Computed values

With ωB97X-D3(BJ), we obtain for gaseous [(InCl3)2]⁺ (doublet, cation of: indium trichloride dimer) a In-In distance of 3.312 Å and a shortest In-Cl distance of 2.242 Å.
Calculations on gaseous [InI3]2 (name: indium triiodide dimer) with ωB97X-D3(BJ) yield a In-In distance of 3.625 Å and a shortest In-I distance of 2.602 Å.